DFT results

Calculations on NbMoC2 (space group P-62m) with HSE06 yield a density of states within about 0.4 eV of the Fermi level of 0.461 states/eV per atom, a shear modulus (Hill average) of 165.6 GPa, a Young's modulus (Hill average) of 427.1 GPa, a highest zone-centre vibration of the computed cell of 736.8 cm⁻¹, an energy of mixing from MoC and NbC in the P-6m2 structure of 21.75 meV/atom and a Poisson's ratio (Hill average) of 0.289.

With LDA, we obtain for a neutral missing iridium atom (v_Ir) (site 3 of 3) in Y2Ir4Ge3Si (space group P-4m2) (30-atom simulation cell) a density of states within about 0.4 eV of the Fermi level of 0.435 states/eV per atom.

Calculations on a copper substitutional on hafnium (Cu_Hf) (6-fold site) in Hf3Si2 (space group P4/mbm) (on 1 of 18 sublattice sites) with r2SCAN yield a density of states within about 0.4 eV of the Fermi level of 0.561 states/eV per atom.

With HSE03, we obtain for VPd3 (space group Pm-3m) (remark: not the ground state) a density of states within about 0.4 eV of the Fermi level of 0.843 states/eV per atom, a spin polarisation near the Fermi level of 36.64 % and a largest spin moment on one atom of 2.163 μB.

With r2SCAN, we obtain for neutral antisite tellurium on the yttrium sublattice (Te_Y) (next to 3 Se and 3 Te) in Y8ZnTe4Se3 (space group R-3m) (32-atom simulation cell) a density of states within about 0.4 eV of the Fermi level of 0.336 states/eV per atom.

With BEEF-vdW, we obtain for Ca2TiRh4As3 (space group P-4m2) a density of states within about 0.4 eV of the Fermi level of 0.615 states/eV per atom.

With r2SCAN+SOC, we obtain for a cadmium substitutional on bismuth (Cd_Bi) in Cu4Sn3Bi (space group Pmm2) (on 1 of 4 sublattice sites) a density of states within about 0.4 eV of the Fermi level of 0.326 states/eV per atom.

Calculations on Ca4GaP (space group P4/mmm) with HSE12s yield a density of states within about 0.4 eV of the Fermi level of 0.319 states/eV per atom.